Within r²SCAN-D4/SMD//B3LYP-D4, Ge–Ge oxidation by H2O2(aq) in the Ge(GeH3)F2-GeH3 cluster model of Ge (3 further explicit waters, etchant at 1 mol/L, multistep oxidation) (remark: this method missed its lab check) is found to have a free energy of the pre-reaction complex with respect to the isolated reactants at 25 °C of 21.3 kJ/mol, a Gibbs activation energy ΔG‡ of TS1 measured from the separate reactants (2 H transfers with formation of the Ge-O bond, 25 °C) of 36.8 kJ/mol, a ΔG of the adduct intermediate with respect to the separate reactants at 25 °C of 38.2 kJ/mol, a Gibbs free energy of TS2 (Ge–O bond formation, Ge–Ge and O–O bond cleavage) relative to the separated reactants at 25 °C of 69.1 kJ/mol and a Gibbs free energy change from the separated reactants to the product complex at 25 °C of -351.5 kJ/mol.

the splitting of the silicon model compound SiH2(OH)-SiH(SiH3)2 at the Si-Si bond by HF in water (3 further explicit waters, etchant at 1 mol/L, associative path) was studied in ωB97M-V/SMD//B3LYP-D4 (remark: this method missed its lab check), where its free energy of the pre-reaction complex with respect to the isolated reactants at 25 °C equals 21.4 kJ/mol, its first transition-state free energy with respect to infinitely separated reactants (silicon–fluorine bond formation and hydrogen transfer, 25 °C) equals 55.3 kJ/mol, its free energy of intermediate 1 (adduct) at 25 °C with respect to the separated reactants equals 48.3 kJ/mol, its free energy of the Si–Si cleavage transition state TS2 at 25 °C relative to the reactants at infinite separation equals 64.8 kJ/mol, its ΔG(separated reactants → Int2) at 25 °C, with the bond cleaved and a new substituent on the central atom equals 52.6 kJ/mol and its ΔG‡ of TS3 (step with 3 H transfers) with respect to the separated reactants at 25 °C equals 60.4 kJ/mol.

the oxidation of the Ge–H bond in the Ge cluster model GeH(GeH3)2-H by H2O2 in aqueous solution (6 further explicit waters, etchant at 1 mol/L, one-step oxidation) was studied in ωB97M-V/SMD//B3LYP-D4 (remark: this method missed its lab check), where its free energy of the pre-reaction complex with respect to the isolated reactants at 25 °C equals 25.3 kJ/mol and its Gibbs free energy change from the separated reactants to the product complex at 25 °C equals -335.5 kJ/mol.

Within ωB97M-V/SMD//B3LYP-D4, the combined attack of HF and H3O⁺ on a SiF3-OSi(OSiH3)3 cluster representing SiO2 with Si–O bond rupture in aqueous medium (3 further explicit waters, etchant at 1 mol/L, its parts already together, associative path) (remark: this method missed its lab check) is found to have a free energy of the pre-reaction complex with respect to the isolated reactants at 25 °C of 34.1 kJ/mol, a first transition-state free energy with respect to infinitely separated reactants (silicon–fluorine bond formation and hydrogen transfer, 25 °C) of 46.9 kJ/mol, a free energy of intermediate 1 (adduct) at 25 °C with respect to the separated reactants of 25.8 kJ/mol, a ΔG of TS2 vs. separated reactants (Si–O formation, 25 °C) of 39.3 kJ/mol, a ΔG(separated reactants → adduct Int2) at 25 °C of 29.2 kJ/mol and a Gibbs free energy change for forming the third intermediate (adduct) from the isolated reactants at 25 °C of 17.5 kJ/mol.

aqueous-phase Si–H scission by OH⁻ in the SiH(SiH3)2-H cluster model of Si (no further explicit waters, etchant at 1 mol/L, associative path) was studied in LC-ωPBE-D3(BJ)/SMD//B3LYP-D4 (remark: this method missed its lab check; with so few waters the separated reactants lie too high, so the etchant seems too reactive), where its free energy of the pre-reaction complex with respect to the isolated reactants at 25 °C equals 20.5 kJ/mol, its ΔG_TS1 relative to the sum of the isolated reactants (Si–O bond making, T = 25 °C) equals 32.2 kJ/mol, its ΔG of the adduct intermediate with respect to the separate reactants at 25 °C equals -4.0 kJ/mol, its G(TS2) − G(separated reactants) for the Si–H bond-breaking and H-transfer step at 25 °C equals 28.9 kJ/mol and its Gibbs free energy change from the separated reactants to the product complex at 25 °C equals -66.9 kJ/mol.

the rupture of the Ge–H bond in GeH(GeH3)2-H (a cluster representing germanium) on reaction with H2F3⁻ in aqueous medium (3 further explicit waters, etchant at 1 mol/L, direct path with no adduct) was studied in PBE0-D3(BJ)/SMD//B3LYP-D4 (remark: this method missed its lab check), where its free energy of the pre-reaction complex with respect to the isolated reactants at 25 °C equals 29.4 kJ/mol, its Gibbs free energy of activation for Ge–F bond formation, Ge–H bond cleavage and H transfer at 25 °C relative to the separated reactants equals 135.9 kJ/mol and its Gibbs free energy change from the separated reactants to the product complex at 25 °C equals 36.2 kJ/mol.

the aqueous oxidation of the Si-Si bond of Si(OSiH3)2(SiH3)-SiH3 (a cluster model of silicon under its native oxide) by H2O2 (3 further explicit waters, etchant at 1 mol/L, multistep oxidation) was studied in ωB97M-V/SMD//B3LYP-D4 (remark: this method missed its lab check), where its free energy of the pre-reaction complex with respect to the isolated reactants at 25 °C equals 31.4 kJ/mol, its ΔG of the adduct intermediate with respect to the separate reactants at 25 °C equals 70.8 kJ/mol, its G(TS2) − G(separated reactants) for Si–O bond making, Si–Si and O–O bond breaking and H transfer at 25 °C equals 102.3 kJ/mol and its Gibbs free energy change from the separated reactants to the product complex at 25 °C equals -519.9 kJ/mol.

the aqueous cleavage of the Si-H bond of Si(SiH3)(OH)2-H (a cluster model of silicon) by water (3 further explicit waters, in pure water, associative path) was studied in LC-ωPBE-D3(BJ)/SMD//B3LYP-D4 (remark: this method missed its lab check), where its free energy of the pre-reaction complex with respect to the isolated reactants at 25 °C equals 11.0 kJ/mol, its ΔG of the adduct intermediate with respect to the separate reactants at 25 °C equals 93.5 kJ/mol, its G(TS2) − G(separated reactants) for the Si–H bond-breaking and H-transfer step at 25 °C equals 97.6 kJ/mol and its Gibbs free energy change from the separated reactants to the product complex at 25 °C equals -67.7 kJ/mol.

the cleavage of the Si–O bond by aqueous OH⁻ in the Si(OH)3-OSi(OH)3 cluster model of SiO2 (6 further explicit waters, etchant at 1 mol/L, associative path) was studied in ωB97M-V/C-PCM//B3LYP-D4 (remark: this method missed its lab check), where its free energy of the pre-reaction complex with respect to the isolated reactants at 25 °C equals -36.0 kJ/mol, its ΔG_TS1 relative to the sum of the isolated reactants (Si–O bond making, T = 25 °C) equals 24.3 kJ/mol, its free energy of intermediate 1 (adduct) at 25 °C with respect to the separated reactants equals 24.0 kJ/mol, its ΔG(separated reactants → adduct Int2) at 25 °C equals -10.7 kJ/mol, its TS3 free energy vs. free reactants (Si-O bond rupture, 25 °C) equals 9.7 kJ/mol and its Gibbs free energy change from the separated reactants to the product complex at 25 °C equals -23.6 kJ/mol.

F⁻-induced Si–O scission of Si(NH2)3-OSiH3 (SiON cluster model) in water (3 further explicit waters, etchant at 1 mol/L, associative path) was studied in r²SCAN-D4/SMD//B3LYP-D4 (remark: this method missed its lab check), where its free energy of the pre-reaction complex with respect to the isolated reactants at 25 °C equals 27.7 kJ/mol, its ΔG_TS1 relative to the sum of the isolated reactants (Si–F bond making, T = 25 °C) equals 47.7 kJ/mol, its ΔG of the adduct intermediate with respect to the separate reactants at 25 °C equals 22.8 kJ/mol, its ΔG of TS2 vs. separated reactants (Si–O cleavage, 25 °C) equals 60.5 kJ/mol and its Gibbs free energy change from the separated reactants to the product complex at 25 °C equals -2.8 kJ/mol.

Within LC-ωPBE-D3(BJ)/SMD//B3LYP-D4, Si–O bond cleavage in SiF3-OSi(OSiH3)3 (a cluster model of SiO2) by F⁻ in aqueous solution (3 further explicit waters, etchant at 1 mol/L, associative path) (remark: this method missed its lab check) is found to have a free energy of the pre-reaction complex with respect to the isolated reactants at 25 °C of 41.6 kJ/mol, a free energy of intermediate 1 (adduct) at 25 °C with respect to the separated reactants of -31.1 kJ/mol, a ΔG of TS2 vs. separated reactants (Si–O formation, 25 °C) of -13.4 kJ/mol, a ΔG(separated reactants → adduct Int2) at 25 °C of -34.4 kJ/mol, a ΔG‡ of TS3 (step with 3 H transfers) with respect to the separated reactants at 25 °C of 1.3 kJ/mol and a Gibbs free energy change for forming the third intermediate (adduct) from the isolated reactants at 25 °C of -4.8 kJ/mol.

Within ωB97M-V/C-PCM//B3LYP-D4, aqueous-phase rupture of the In–O linkage in In(OH)2(H2O)-OIn(OH)2(H2O), a cluster mimicking In2O3, by HF2⁻ in the presence of NH4⁺ (3 further explicit waters, etchant at 1 mol/L, its parts already together, a path on which the metal first binds the new group) (remark: this method missed its lab check; includes the metal's uptake of water; the metal may hold too few waters; forms with a further bridge, which can be much lower, were left out) is found to have a free energy of the pre-reaction complex with respect to the isolated reactants at 25 °C of -65.0 kJ/mol, a ΔG_TS1 relative to the sum of the isolated reactants (In–F bond making, T = 25 °C) of -69.8 kJ/mol, a free energy at 25 °C of the intermediate with the bond unbroken and a new non-aqua ligand on the metal centre, relative to the isolated reactants of -102.6 kJ/mol and a Gibbs free energy change from the separated reactants to the product complex at 25 °C of -50.5 kJ/mol.

Within PBE0-D3(BJ)/SMD//B3LYP-D4, aq. HO2⁻ oxidation of SiH(SiH3)2-GeH3 (Si-Ge bond, cluster model for SiGe) (3 further explicit waters, etchant at 1 mol/L, multistep oxidation) (remark: this method missed its lab check) is found to have a free energy of the pre-reaction complex with respect to the isolated reactants at 25 °C of 31.0 kJ/mol, a ΔG_TS1 relative to the sum of the isolated reactants (Si–O bond making, T = 25 °C) of 41.3 kJ/mol, a ΔG of the adduct intermediate with respect to the separate reactants at 25 °C of 18.7 kJ/mol, a Gibbs free energy of TS2 (Ge–O bond formation, Si–Ge and O–O bond cleavage, H transfer) relative to the separated reactants at 25 °C of 46.0 kJ/mol and a Gibbs free energy change from the separated reactants to the product complex at 25 °C of -384.0 kJ/mol.

the aqueous cleavage of the Si-N bond of Si(OH)-NH at a corner of the cage Si4(NH)6, whose other corners bear H (a cluster model of silicon nitride) by HF with H3O⁺ (3 further explicit waters, etchant at 1 mol/L, its parts already together, direct path with no adduct) was studied in r²SCAN-D4/SMD//B3LYP-D4 (remark: this method missed its lab check), where its free energy of the pre-reaction complex with respect to the isolated reactants at 25 °C equals -32.1 kJ/mol, its free-energy barrier from the separated reactants for Si–F bond formation and Si–N bond cleavage at 25 °C equals -16.9 kJ/mol and its Gibbs free energy change from the separated reactants to the product complex at 25 °C equals -155.3 kJ/mol.

Si(GeH3)F2-H + HF (Si-H cleavage in water, SiGe cluster model) (3 further explicit waters, etchant at 1 mol/L, associative path) was studied in ωB97M-V/SMD//B3LYP-D4 (remark: this method missed its lab check), where its free energy of the pre-reaction complex with respect to the isolated reactants at 25 °C equals 27.3 kJ/mol, its ΔG of the adduct intermediate with respect to the separate reactants at 25 °C equals 13.7 kJ/mol, its G(TS2) − G(separated reactants) for the Si–H bond-breaking and H-transfer step at 25 °C equals 56.1 kJ/mol and its Gibbs free energy change from the separated reactants to the product complex at 25 °C equals -72.6 kJ/mol.

H3O⁺-assisted hydrolysis of the Ti–N bond of Ti(OH)3-NHTi(OH)3 (a model cluster for the oxidized titanium nitride surface) in water (3 further explicit waters, etchant at 1 mol/L, hydrolysis) was studied in PBE0-D3(BJ)/SMD//B3LYP-D4 (remark: this method missed its lab check; includes the metal's uptake of water; the metal may hold too few waters; forms with a further bridge, which can be much lower, were left out), where its free energy of the pre-reaction complex with respect to the isolated reactants at 25 °C equals -30.2 kJ/mol, its transition-state Gibbs energy with respect to the separated reactants (Ti–N scission, 25 °C) equals -2.1 kJ/mol and its Gibbs free energy change from the separated reactants to the product complex at 25 °C equals -73.7 kJ/mol.

Within ωB97M-V/SMD//B3LYP-D4, the aqueous cleavage of the Si-O bond of SiF3-OSi(OSiH3)3 (a cluster model of SiO2) by H3PO4 (3 further explicit waters, etchant at 1 mol/L, associative path) (remark: this method missed its lab check) is found to have a free energy of the pre-reaction complex with respect to the isolated reactants at 25 °C of 18.7 kJ/mol, a free energy of intermediate 1 (adduct) at 25 °C with respect to the separated reactants of 12.5 kJ/mol, a ΔG(separated reactants → adduct Int2) at 25 °C of 38.6 kJ/mol, a TS3 free energy vs. free reactants (Si-O bond rupture, 25 °C) of 46.7 kJ/mol and a Gibbs free energy change from the separated reactants to the product complex at 25 °C of 28.0 kJ/mol.

Within LC-ωPBE-D3(BJ)/SMD//B3LYP-D4, aqueous Si-Ge scission with H3PO4 as the etching species (SiH2(GeH3)-GeH3 cluster for SiGe) (3 further explicit waters, etchant at 1 mol/L, direct path with no adduct) (remark: this method missed its lab check) is found to have a free energy of the pre-reaction complex with respect to the isolated reactants at 25 °C of 29.5 kJ/mol, a Gibbs free energy of the first transition state (Si-O bond formation and Si-Ge bond cleavage) relative to the separated reactants at 25 °C of 130.1 kJ/mol, a free energy at 25 °C of the bond-cleaved intermediate with a new group on the centre, relative to the isolated reactants of 122.7 kJ/mol and a Gibbs free energy change from the separated reactants to the product complex at 25 °C of -30.1 kJ/mol.

the wet-etch step in which OH⁻(aq) cleaves the Zn-O bond of Zn(OH)(H2O)2-OGa(OH)2(H2O) (a cluster standing in for IGZO, ITO or another oxide of In, Ga, Zn or Sn) (3 further explicit waters, etchant at 1 mol/L, hydrolysis) was studied in ωB97M-V/SMD//B3LYP-D4 (remark: this method missed its lab check; includes the metal's uptake of water; the metal may hold too few waters; forms with a further bridge, which can be much lower, were left out), where its free energy of the pre-reaction complex with respect to the isolated reactants at 25 °C equals -30.4 kJ/mol, its transition-state Gibbs energy with respect to the separated reactants (Zn–O scission, 25 °C) equals -2.7 kJ/mol and its Gibbs free energy change from the separated reactants to the product complex at 25 °C equals -19.9 kJ/mol.

Within r²SCAN-D4/SMD//B3LYP-D4, the aqueous cleavage of the Si-N bond of Si(OH)3-NHSiH3 (a cluster model of silicon nitride) by NH2OH (by its O) (3 further explicit waters, etchant at 1 mol/L, associative path) (remark: this method missed its lab check) is found to have a free energy of the pre-reaction complex with respect to the isolated reactants at 25 °C of 6.2 kJ/mol, a ΔG_TS1 relative to the sum of the isolated reactants (Si–O bond making, T = 25 °C) of 68.7 kJ/mol, a free energy of intermediate 1 (adduct) at 25 °C with respect to the separated reactants of 46.6 kJ/mol, a Gibbs free energy of the second transition state (H transfer) relative to the separated reactants at 25 °C of 41.7 kJ/mol, a ΔG(separated reactants → adduct Int2) at 25 °C of 29.7 kJ/mol and a TS3 free energy vs. free reactants (Si-N bond rupture, 25 °C) of 32.9 kJ/mol.

Within PBE0-D3(BJ)/SMD//B3LYP-D4, the aqueous-phase peroxyacetic acid oxidation of the Ge-H bond in a Ge(SiH3)2(OH)-H cluster representing SiGe (3 further explicit waters, etchant at 1 mol/L, one-step oxidation) (remark: this method missed its lab check) is found to have a free energy of the pre-reaction complex with respect to the isolated reactants at 25 °C of 19.5 kJ/mol, a ΔG‡ vs separated reactants (Ge–O and H–O formation, Ge–H and O–O cleavage, transfer of 2 H, 25 °C) of 94.9 kJ/mol and a Gibbs free energy change from the separated reactants to the product complex at 25 °C of -364.5 kJ/mol.

the cleavage of the Ti–O bond by aqueous H2PO4⁻ in the Ti(OH)3-OTi(OH)3 cluster model of TiO2 (3 further explicit waters, etchant at 1 mol/L, a path on which the metal first binds the new group) was studied in ωB97M-V/C-PCM//B3LYP-D4 (remark: this method missed its lab check; includes the metal's uptake of water; the metal may hold too few waters; forms with a further bridge, which can be much lower, were left out), where its free energy of the pre-reaction complex with respect to the isolated reactants at 25 °C equals -16.4 kJ/mol, its ΔG_TS1 relative to the sum of the isolated reactants (Ti–O bond making, T = 25 °C) equals -16.6 kJ/mol, its Gibbs free energy of the first intermediate (bond intact, new non-water ligand on the metal) relative to the separated reactants at 25 °C equals -30.4 kJ/mol, its ΔG of TS2 vs. separated reactants (Ti–O formation, 25 °C) equals -24.7 kJ/mol, its Gibbs free energy of the second intermediate (bond intact, new non-water ligand on the metal) relative to the separated reactants at 25 °C equals -57.3 kJ/mol and its ΔG‡ of TS3 (step with 2 H transfers) with respect to the separated reactants at 25 °C equals 16.6 kJ/mol.

the aqueous cleavage of the In-O bond of In(OH)2(H2O)-OGa(OH)2(H2O) (a cluster model of an oxide of In, Ga, Zn or Sn, such as IGZO or ITO) by HCl (3 further explicit waters, etchant at 1 mol/L, its parts already together, a path on which the metal first binds the new group) was studied in LC-ωPBE-D3(BJ)/SMD//B3LYP-D4 (remark: this method missed its lab check; includes the metal's uptake of water; the metal may hold too few waters; forms with a further bridge, which can be much lower, were left out), where its free energy of the pre-reaction complex with respect to the isolated reactants at 25 °C equals -89.9 kJ/mol, its ΔG_TS1 relative to the sum of the isolated reactants (In–Cl bond making, T = 25 °C) equals -50.3 kJ/mol, its free energy at 25 °C of the intermediate with the bond unbroken and a new non-aqua ligand on the metal centre, relative to the isolated reactants equals -107.3 kJ/mol, its ΔG of TS2 vs. separated reactants (In–O cleavage, 25 °C) equals -73.7 kJ/mol and its Gibbs free energy change from the separated reactants to the product complex at 25 °C equals -81.3 kJ/mol.

Within r²SCAN-D4/SMD//B3LYP-D4, the aqueous cleavage of the Si-O bond of Si(OH)3-OC2H5 (a cluster model of deposited SiO2) by acid hydrolysis with H3O⁺ (3 further explicit waters, etchant at 1 mol/L, associative path) (remark: this method missed its lab check; probably too high, as the hydronium must stay beside the bond) is found to have a free energy of the pre-reaction complex with respect to the isolated reactants at 25 °C of 23.0 kJ/mol, a first transition-state free energy with respect to infinitely separated reactants (silicon–oxygen bond formation and hydrogen transfer, 25 °C) of 63.5 kJ/mol, a ΔG of the adduct intermediate with respect to the separate reactants at 25 °C of 57.5 kJ/mol, a relative Gibbs energy of TS2 (Si-O cleavage and H transfer, 25 °C, separated reactants = 0) of 60.9 kJ/mol and a Gibbs free energy change from the separated reactants to the product complex at 25 °C of 19.9 kJ/mol.

the reaction of SiH(NH2)2-NHSiH3 (H-rich nitride or polysilazane model cluster) with HF2⁻ in water to break the Si–N bond (3 further explicit waters, etchant at 1 mol/L, associative path) was studied in ωB97M-V/C-PCM//B3LYP-D4 (remark: this method missed its lab check), where its free energy of the pre-reaction complex with respect to the isolated reactants at 25 °C equals 36.2 kJ/mol, its ΔG_TS1 relative to the sum of the isolated reactants (Si–F bond making, T = 25 °C) equals 52.6 kJ/mol, its free energy of intermediate 1 (adduct) at 25 °C with respect to the separated reactants equals -23.0 kJ/mol, its ΔG of TS2 vs. separated reactants (Si–F formation, 25 °C) equals 41.4 kJ/mol, its ΔG(separated reactants → adduct Int2) at 25 °C equals 10.9 kJ/mol and its TS3 free energy referenced to the free reactants (H transfer, 25 °C) equals 34.5 kJ/mol.

Within r²SCAN-D4/SMD//B3LYP-D4, the aqueous cleavage of the Si-O bond of Si(CH3)(OH)2-OSiH3 (a cluster model of a low-k organosilicate) by H2PO4⁻ (3 further explicit waters, etchant at 1 mol/L, associative path) (remark: this method missed its lab check) is found to have a free energy of the pre-reaction complex with respect to the isolated reactants at 25 °C of -3.1 kJ/mol, a ΔG_TS1 relative to the sum of the isolated reactants (Si–O bond making, T = 25 °C) of 55.7 kJ/mol, a ΔG of the adduct intermediate with respect to the separate reactants at 25 °C of 48.7 kJ/mol, a relative Gibbs energy of TS2 (Si-O cleavage and H transfer, 25 °C, separated reactants = 0) of 65.8 kJ/mol and a Gibbs free energy change from the separated reactants to the product complex at 25 °C of 3.0 kJ/mol.

Within LC-ωPBE-D3(BJ)/SMD//B3LYP-D4, aqueous Si–Si bond cleavage in Si(SiH3)(OH)2-SiH3 (a cluster model of silicon) by H2O with the assistance of HF (3 further explicit waters, etchant at 1 mol/L, direct path with no adduct) (remark: this method missed its lab check) is found to have a free energy of the pre-reaction complex with respect to the isolated reactants at 25 °C of 25.0 kJ/mol, a Gibbs free energy of TS1 (Si–O formation, Si–Si cleavage and H transfer) relative to the separated reactants at 25 °C of 113.3 kJ/mol, a free energy at 25 °C of the bond-cleaved intermediate with a new group on the centre, relative to the isolated reactants of 110.6 kJ/mol, a ΔG‡ of TS2 (2 H transfers) measured from the separated reactants at 25 °C of 108.5 kJ/mol and a Gibbs free energy change from the separated reactants to the product complex at 25 °C of -78.0 kJ/mol.

the aqueous cleavage of the Si-Si bond of SiH2(OH)-SiH2OH (a cluster model of silicon) by HF2⁻ (3 further explicit waters, etchant at 1 mol/L, associative path) was studied in DLPNO-CCSD(T)/CBS//B3LYP-D4 plus ωB97M-V/SMD solvation (remark: this method missed its lab check), where its free energy of the pre-reaction complex with respect to the isolated reactants at 25 °C equals 15.5 kJ/mol, its Gibbs activation energy ΔG‡ of TS1 measured from the separate reactants (2 H transfers with formation of the Si-F bond, 25 °C) equals 57.9 kJ/mol, its free energy of intermediate 1 (adduct) at 25 °C with respect to the separated reactants equals 30.7 kJ/mol, its free energy of the Si–Si cleavage transition state TS2 at 25 °C relative to the reactants at infinite separation equals 79.9 kJ/mol, its ΔG(separated reactants → Int2) at 25 °C, with the bond cleaved and a new substituent on the central atom equals 60.9 kJ/mol and its Gibbs free energy change from the separated reactants to the product complex at 25 °C equals -128.4 kJ/mol.

aqueous-phase Si–O bond scission in the SiO2 model cluster Si(OSiH3)F2-OSiH3 by H2O with the assistance of ethylenediamine (EDA) (3 further explicit waters, etchant at 1 mol/L, associative path) was studied in ωB97M-V/SMD//B3LYP-D4 (remark: this method missed its lab check), where its free energy of the pre-reaction complex with respect to the isolated reactants at 25 °C equals 26.8 kJ/mol, its ΔG_TS1 relative to the sum of the isolated reactants (Si–O bond making, T = 25 °C) equals 34.8 kJ/mol, its free energy of intermediate 1 (adduct) at 25 °C with respect to the separated reactants equals 22.0 kJ/mol, its ΔG‡ of TS2 (2 H transfers) measured from the separated reactants at 25 °C equals 22.5 kJ/mol, its ΔG(separated reactants → adduct Int2) at 25 °C equals -31.5 kJ/mol and its Gibbs free energy change for forming the third intermediate (adduct) from the isolated reactants at 25 °C equals -11.7 kJ/mol.

aqueous Ga-O scission with NH3 as the etching species (Ga(OH)2(H2O)-OGa(OH)2(H2O) cluster for Ga2O3) (3 further explicit waters, etchant at 1 mol/L, a path on which the metal first binds the new group) was studied in PBE0-D3(BJ)/SMD//B3LYP-D4 (remark: this method missed its lab check; includes the metal's uptake of water; the metal may hold too few waters; forms with a further bridge, which can be much lower, were left out), where its free energy of the pre-reaction complex with respect to the isolated reactants at 25 °C equals -27.6 kJ/mol, its ΔG_TS1 relative to the sum of the isolated reactants (Ga–N bond making, T = 25 °C) equals 14.8 kJ/mol, its free energy at 25 °C of the intermediate with the bond unbroken and a new non-aqua ligand on the metal centre, relative to the isolated reactants equals -19.3 kJ/mol, its ΔG of TS2 vs. separated reactants (Ga–O cleavage, 25 °C) equals 8.8 kJ/mol and its Gibbs free energy change from the separated reactants to the product complex at 25 °C equals -11.9 kJ/mol.

the splitting of the silicon model compound Si(OH)3-SiH3 at the Si-Si bond by H3PO4 in water (3 further explicit waters, etchant at 1 mol/L, associative path) was studied in r²SCAN-D4/SMD//B3LYP-D4 (remark: this method missed its lab check), where its free energy of the pre-reaction complex with respect to the isolated reactants at 25 °C equals 11.1 kJ/mol, its ΔG of the adduct intermediate with respect to the separate reactants at 25 °C equals 49.6 kJ/mol, its relative Gibbs energy of TS2 at 25 °C (Si-Si bond cleavage and 3 H transfers, separated reactants = 0) equals 91.7 kJ/mol and its Gibbs free energy change from the separated reactants to the product complex at 25 °C equals -95.0 kJ/mol.

Within ωB97M-V/C-PCM//B3LYP-D4, the aqueous cleavage of the B-O bond of B(OH)2-OPO(OH)2 (a cluster model of borophosphosilicate glass) by water (helped by H3PO4) (3 further explicit waters, etchant at 1 mol/L, associative path) (remark: this method missed its lab check) is found to have a free energy of the pre-reaction complex with respect to the isolated reactants at 25 °C of 3.4 kJ/mol, a ΔG_TS1 relative to the sum of the isolated reactants (B–O bond making, T = 25 °C) of 18.0 kJ/mol, a free energy of intermediate 1 (adduct) at 25 °C with respect to the separated reactants of -12.3 kJ/mol, a ΔG(separated reactants → adduct Int2) at 25 °C of 1.2 kJ/mol, a TS3 free energy vs. free reactants (B-O bond rupture, 25 °C) of 29.9 kJ/mol and a Gibbs free energy change from the separated reactants to the product complex at 25 °C of -26.8 kJ/mol.